[r²SCAN+D3(BJ)] 1T-platinum disulfide: highest zone-centre vibration of the computed cell = 367.1 cm⁻¹
[AK13] rhombohedral ordered CdS₀.₄Se₀.₄Te₀.₂ in R3m, No. 160: hole mass (harmonic mean over directions) = 0.494 m_e